DFT results

r2SCAN meta-GGA predicts that Hf2S3Se (space group Fmm2, #42) (under 12 GPa pressure) has a computed band gap of 0.00 eV.